First-principles data

We ran hybrid DFT (HSE06) on Cd6TeS5 (P31m) and found that its mean electron mass is 0.16 electron masses.
When MgCuSTe (P4/mmm) is calculated with DFT (r2SCAN), the lattice constant a is 3.727 Å, the lattice constant c is 5.732 Å, the density is 5.164 g/cm³, the mean distance to the nearest neighbour is 2.635 Å, the shortest distance from Mg to its first shell of neighbours is 2.635 Å and the longest distance from Mg to its first shell of neighbours is 2.866 Å.
When Sn4Ge2S3Te3 (P2/m) (P = 6 GPa) is calculated with DFT-PBEsol, the volume is 23.8 Å³ per atom.
We ran DFT-PBEsol on PtTi4Al5 (P4/m) and found that its density is 5.580 g/cm³, its mean distance to the nearest neighbour is 2.669 Å, its lattice constant a is 7.189 Å, its lattice constant c is 3.002 Å and its mean distance from the Ti site to its 8 nearest neighbours is 2.769 Å.